Task: estimate the r2SCAN+rVV10 on r2SCAN geometries result for cleavage fracture on a (111) plane decorated with Au_Rh substitutional defects in rhodium [No. 225] (4.0 Au per nm² or 1 per 4 primitive cells of the plane, neutral cell, cut between atomic planes 2.19 Å apart) (remark: the same calculation in r2SCAN missed its lab check; r2SCAN probably overstates the clean faces' magnetism).
Answer: E$_{seg}$ per Au atom (bulk → relaxed cleavage surface, negative values weaken cohesion) -1.09 eV and relative change in relaxed work of separation with respect to the pure crystal -13.1 %